With r2SCAN, we obtain for Nb₃CrN₃ (#71) a DOS within ~0.2 eV of E_F of 0.437 states/eV per atom, a spin polarisation in the vicinity of the Fermi level of 20.84 % and a maximum atom-resolved spin moment of 2.019 Bohr magnetons.
With HSE06, we obtain for Ta₂Nb₃Ti₂ (#166) (in the Ta₂W₃Ti₂ lattice) a DOS within ~0.2 eV of E_F of 1.259 states/eV per atom.
Calculations on Ta₃Ru₃Ga₂ (#160) with HSE06 yield a DOS within ~0.2 eV of E_F of 0.407 states/eV per atom.
With r2SCAN, we obtain for Pt₂AgSn₄ (#166) a DOS within ~0.2 eV of E_F of 0.323 states/eV per atom.
With r2SCAN, we obtain for Co₄Cu₃Al (#8) a DOS within ~0.2 eV of E_F of 0.648 states/eV per atom, a spin polarisation in the vicinity of the Fermi level of -52.94 % and a maximum atom-resolved spin moment of 1.803 Bohr magnetons.
With r2SCAN, we obtain for YAu₂SnAl (#129) (in the YAu₂GaAl lattice) (remark: doubtful) a DOS within ~0.2 eV of E_F of 0.259 states/eV per atom.
With HSE06, we obtain for Na2Zn2GeSn (P-6m2) (remark: doubtful) a DOS within ~0.2 eV of E_F of 0.187 states/eV per atom.
Calculations on MgPtGa (#107) with LDA yield a DOS within ~0.2 eV of E_F of 0.265 states/eV per atom and a ⟨v_F⟩ of 8.604 10⁵ m/s.
Calculations on CrAu₄Mg₃ (#139) with PBEsol (remark: not the ground state) yield a DOS within ~0.2 eV of E_F of 0.413 states/eV per atom, a spin polarisation in the vicinity of the Fermi level of 25.32 % and a maximum atom-resolved spin moment of 3.492 Bohr magnetons.
With r2SCAN, we obtain for Ba₂IrZnSe₆ (#225) a DOS within ~0.2 eV of E_F of 1.470 states/eV per atom.
With mBEEF, we obtain for Cu2HgSnS3Te (Cm) (remark: doubtful: the average over energy may be far from the value at the Fermi level itself, and can even change the other way) a DOS within ~0.2 eV of E_F of 0.039 states/eV per atom.
With PBEsol, we obtain for Mg3YTe4 (Cmmm) (+3% biaxial strain in the (001) plane, other dimensions held) a DOS within ~0.2 eV of E_F of 0.389 states/eV per atom, an energy difference ΔE with respect to the unstrained lattice of 15.45 meV atom⁻¹ and an average in-plane stress (tensile positive) of 3.007 GPa.